DD-RSH-CAM predicts that O_i in cubic Zn7MgSe8 (space group F-43m) (alloy with an ordered atomic arrangement) has a distance between O and its nearest neighbor Se in the 0 charge state of 1.79 angstrom and a distance between O and its nearest neighbor Mg in the -2 charge state of 1.93 angstrom.
HISS gives the v_C-Al_C complex in cubic C (carbon) (space group Fd-3m) (total spin moment of 0 μB in the +1 charge state and 1 μB in the 0 charge state) (remark: such values missed their lab check) an E_rel (q = +1, from the q = 0 geometry) of 0.26 eV, a SHR in charge state +1, from the geometry of charge state 0 of 3.8, an effective phonon frequency ħΩ for charge state +1 in the +1/0 configuration coordinate diagram of 69 meV, an E_rel (q = 0, from the q = +1 geometry) of 0.27 eV, a SHR in charge state 0, from the geometry of charge state +1 of 3.5 and an effective phonon frequency ħΩ for charge state 0 in the +1/0 configuration coordinate diagram of 78 meV.